Task: estimate the r2SCAN meta-GGA result for TiW₄ in R3̄m.
Answer: shear elastic modulus 113 GPa and E 299 GPa

Q: What does r2SCAN meta-GGA give for Ho3Cu6Sn5 in Immm?
A: The cell volume per atom is 19.0 Å^3/atom.